Computed values

formula, case, method, remark, segregation energy from the film's middle (negative if favorable) [eV per La]
"free-standing ZrO2 slab (parent phase: monoclinic P21/c, orientation: (111), cation layers: 6)", "clean surfaces, 1 substitutional La_Zr and 1 H interstitial in a 49 Å² lateral cell, dopants in the second cation layer", r2SCAN+rVV10, this method missed its lab check, -0.789